{"compound": "LuZnSn2", "space_group": "P4/nmm", "method": "r2SCAN", "absorption of a small sphere in water (400 to 700 nm) [μm²/μm³]": 10, "absorption of a small sphere in water (700 to 1350 nm) [μm²/μm³]": 5.8}
{"compound": "Nb2CSe2", "space_group": "R-3m", "method": "r2SCAN+rVV10", "absorption of a small sphere in water (400 to 700 nm) [μm²/μm³]": 12, "absorption of a small sphere in water (700 to 1350 nm) [μm²/μm³]": 6.3}
{"compound": "As2 Ru2 Sr1", "space_group": "I4/mmm", "method": "r2SCAN", "absorption of a small sphere in water (400 to 700 nm) [μm²/μm³]": 18, "absorption of a small sphere in water (700 to 1350 nm) [μm²/μm³]": 6.4}
{"compound": "Ag1 In5 Y1", "space_group": "P4/mmm", "method": "r2SCAN", "absorption of a small sphere in water (400 to 700 nm) [μm²/μm³]": 13, "absorption of a small sphere in water (700 to 1350 nm) [μm²/μm³]": 3.4}